DFT results

With DFT (PBEsol), we obtain for hexagonal LuMnC2 (lutetium manganese carbide) (#194) a mean atomic volume of 10.8 Å³ per atom.

Calculations on Y4AgGa3 (C2/m) with r2SCAN meta-GGA (remark: the magnetic order is undecided) yield a magnetization M of 0.07 Bohr magnetons per atom.